Simulation summary

Crystal & Symmetry & System & Theory & Remark & Polycrystalline transverse sound velocity [km s⁻¹] & ΘD (elastic) [K] \\
\hline
InGa3N4 & Pmm2 & - & r2SCAN & - & 3.813 & 546.6 \\
hexagonal vanadium manganese gallium carbide V3MnGa2C2 & P-6m2 & - & PET-OMat-S (machine-learned potential) & - & 4.096 & 592.8 \\
tetragonal zirconium vanadium nickel germanide Zr2VNiGe2 & P-4m2 & - & LDA & - & 3.149 & 418.8 \\
tetragonal Fe-Pt compound Fe5Pt3 & I4/mmm & - & r2SCAN & - & 1.688 & 239.1 \\
Ce2CuO4 & I4/mmm & - & PBEsol & - & 2.972 & 422.3 \\
Mn2IrCo2PdGa2 & Fmm2 & - & MACE-MPA-0 (machine-learned potential) & - & 2.450 & 345.3 \\
Hf2Si & P-62m & - & PBEsol & - & 2.758 & 344.8 \\
AcRuCoO6 & P-31c & - & PET-OMat-S (machine-learned potential) & - & 2.518 & 355.1 \\
C6N4 & Pm-3m & - & rVV10 & - & 10.05 & 1749 \\
orthorhombic BeHgGe2As4 & Aem2 & - & PET-OMAD-S (machine-learned potential) & - & 2.311 & 272.6 \\
FeAlGe & P42/mmc & - & vdW-DF3-opt1 & - & 3.677 & 500.2 \\
Hg3PI3 & Pm & on the lattice of Hg3AsI3 & r2SCAN & - & 1.004 & 99.76 \\
YSi2 & C2/m & - & r2SCAN & - & 3.846 & 469.1 \\
Ag2CdSiSTe3 & P1 & P1 order with 50% unlike pairs & PET-MAD-S 1.6 (machine-learned potential) & - & 1.567 & 170.9 \\
triclinic CaAsP2 & P-1 & - & PBEsol & doubtful: it relaxed to a cell whose proportions differ from the given one's by over 8% & 2.962 & 356.5 \\
monoclinic vanadium chromium boride VCrB2 & Cm & - & SevenNet-0 (machine-learned potential) & - & 4.151 & 673.9 \\
CuAg & P21/m & - & HSE06 & - & 1.612 & 220.1 \\
triclinic RbPH & P1 & - & r2SCAN & - & 1.349 & 147.4 \\
triclinic SrCa3SiGe & P1 & - & MACE-MPA-0+D3(BJ) (machine-learned potential) & - & 2.709 & 296.2 \\
rhombohedral Co-Sn compound Co3Sn4 & R-3m & fixed Rh3Sn4 cell & PBEsol & - & 1.530 & 193.6 \\
tetragonal Mo-Ag-Ni-Al compound Mo2Ag2NiAl3 & P4mm & - & HSE06 & - & 2.779 & 373.1 \\
AcLaTl2Te3Se & P1 & - & PET-OMat-S (machine-learned potential) & - & 1.485 & 145.4 \\
tetragonal Pd-Mn compound PdMn & P4/mmm & - & HSE06 & doubtful: it relaxed to a cell whose proportions differ from the given one's by over 8% & 2.485 & 331.9 \\
monoclinic hafnium aluminum fluoride HfAl2F8 & C2/m & fixed HfGa2F8 cell & PBEsol & - & 2.659 & 361.1 \\